compound & space group & method & energy given off on taking up CO2 [eV per molecule] & mass that the first step takes up as CO2 [%] \\
\hline
Ba2ScPaO6 & Fm-3m & r2SCAN & 1.87 & 6.8 \\